Compound, Space group, Functional, Share of the crystal's semilocal gap that the face keeps [%]
ilmenite-type zinc metastannate, R-3, derived from a search for surface states (r2SCAN), 100